First-principles data

crystal	case	theory	remark	Arrhenius activation energy of the reaction from the adsorbed state (250 °C) [eV]	log10 of the rate constant of the reaction from the adsorbed state in s⁻¹ (250 °C)	log10 of the reverse rate constant in s⁻¹ (250 °C)	log10 of the reaction probability per collision (250 °C)
(101) surface of α-cristobalite SiO2 with an areal chlorine density of 4.9 nm⁻²	reaction Cl* + Hf(MeCp)2Me(OMe) → OMe* + Hf(MeCp)2MeCl (Hf(MeCp)2Me(OMe) = methoxo(methyl)bis(methylcyclopentadienyl)hafnium), 10 Pa gas pressure, 1.63 nm² cell	transition-state theory on optB88-vdW//r2SCAN+rVV10	r2SCAN+rVV10 missed its lab check on sticking probabilities; a higher saddle may lie on the way; an unconfirmed saddle; from a constrained structure, not a true saddle	0.91	1.4	-1.8	-9.5